DFT results

trigonal SnSi2Ge3 in No. 156 | LDA | density of states within about 0.4 eV of the Fermi level: 0.075 states/eV per atom
face-centered cubic Pd, point defect Ag_Pd, 1 out of 27 | PBEsol | density of states within about 0.4 eV of the Fermi level: 1.695 states/eV per atom
MgSnN2 in P-6m2, C substituting for N (next to 3 Mg and 2 Sn), 1 in 16 | PBEsol (remark: doubtful) | density of states within about 0.4 eV of the Fermi level: 0.174 states/eV per atom
Sc4Co7Ge6 in Im-3m | revPBE | density of states within about 0.4 eV of the Fermi level: 0.577 states/eV per atom
cubic LiAg2Ga intermetallic in No. 225 | PBE | density of states within about 0.4 eV of the Fermi level: 0.290 states/eV per atom
Hf2CO in R-3m, S substituting for C, 14.3% S | PBEsol | density of states within about 0.4 eV of the Fermi level: 0.327 states/eV per atom
trigonal NbWS4 (niobium tungsten sulfide) in No. 164 | r²SCAN+rVV10 (remark: doubtful) | density of states within about 0.4 eV of the Fermi level: 0.338 states/eV per atom
Ti3S5Se, neutral point defect V_S (site 2 of 5) in a sheet, 27 atoms/cell | r2SCAN | density of states within about 0.4 eV of the Fermi level: 0.365 states/eV per atom
monoclinic CuAl3 intermetallic in No. 12, point defect Ga_Al (next to 8 Al and 4 Cu), doped with 5.56% gallium | PBEsol | density of states within about 0.4 eV of the Fermi level: 0.340 states/eV per atom
trigonal ZrTiN2 (zirconium titanium nitride) in No. 156, point defect Nb_Zr, 1 out of 9 | LAK | density of states within about 0.4 eV of the Fermi level: 0.301 states/eV per atom
WMoN2 in P3m1, Hf substituting for W (site 2 of 2), 1 in 8 | PBE | density of states within about 0.4 eV of the Fermi level: 0.435 states/eV per atom
cubic Laves phase CaAl2, point defect La_Ca, doped with 25% lanthanum | LDA+SOC | density of states within about 0.4 eV of the Fermi level: 0.540 states/eV per atom